With r²SCAN + SOC, we obtain for C3H4CuN3S (P21/c) a SOC-corrected r2SCAN band gap of 2.54 eV.
Calculations on AlCu2BS4 (I-4) with r²SCAN + SOC yield a SOC-corrected r2SCAN band gap of 2.14 eV.